DFT results

Q: What does HSE06 (partly with r²SCAN force constants) + T-matrix and Boltzmann transport give for Cu_C in 3C-silicon carbide (+2 charge state with 1 unpaired e⁻, excluding scattering by free carriers) (remark: the same calculation in r2SCAN missed its lab check on dopants that give free carriers; the defect's scattering is probably a little low; leaves out scattering by the defect's spin or reorientation; may not be converged in the phonon mesh; rough, as its electronic state depends on the k-points)?
A: The defect density required to reduce the lattice thermal conductivity by 10% at 300 K is 1.5e+18 cm⁻³ and the defect density required to reduce the lattice thermal conductivity by 50% at 300 K is 2.5e+19 cm⁻³.

Q: What does r²SCAN + T-matrix and Boltzmann transport give for Ni_i in α-alumina (R-3c) (charge state 0, orientational average) (remark: this method missed its lab check)?
A: The defect density required to reduce the lattice thermal conductivity by 10% at 300 K is 1.5e+19 cm⁻³ and the defect density required to reduce the lattice thermal conductivity by 50% at 300 K is 2.1e+20 cm⁻³.

Q: What does r²SCAN + T-matrix and Boltzmann transport give for W on Si's site in diamond cubic Si (Fd-3m) (charge -1, 1 unpaired electron, no free-carrier scattering) (remark: this method missed its lab check on dopants that give free carriers; leaves out scattering by the defect's spin or reorientation; sensitive to a small gap between the defect's levels)?
A: The defect density required to reduce the lattice thermal conductivity by 10% at 300 K is 1.6e+18 cm⁻³ and the defect density required to reduce the lattice thermal conductivity by 50% at 300 K is 3.6e+19 cm⁻³.

Task: estimate the PBEsol (partly with r²SCAN force constants) + T-matrix and Boltzmann transport result for Mg_i in rutile germanium dioxide (+2 charge state, excluding phonon scattering by free carriers, isotropic average) (remark: the same calculation in r2SCAN missed its lab check on dopants that give free carriers; the defect's scattering is probably a little low).
Answer: defect density required to reduce the lattice thermal conductivity by 10% at 300 K 1.6e+19 cm⁻³ and defect density required to reduce the lattice thermal conductivity by 50% at 300 K 2.4e+20 cm⁻³

Task: estimate the HSE06 (partly with r²SCAN force constants) + T-matrix and Boltzmann transport result for S_O in alpha-gallium oxide (charge state 0, orientational average) (remark: the same calculation in r2SCAN missed its lab check).
Answer: defect density required to reduce the lattice thermal conductivity by 10% at 300 K 9.5e+19 cm⁻³

Task: estimate the PBEsol (partly with r²SCAN force constants) + T-matrix and Boltzmann transport result for Zn_i in β-silicon nitride (charge state 0, orientational average) (remark: the same calculation in r2SCAN missed its lab check; this method makes the pure crystal's conductivity far too high; a defect's relative effect may be much too large; rough, as an atom is too loosely held to be harmonic).
Answer: defect density required to reduce the lattice thermal conductivity by 10% at 300 K 1.1e+19 cm⁻³ and defect density required to reduce the lattice thermal conductivity by 50% at 300 K 1.6e+20 cm⁻³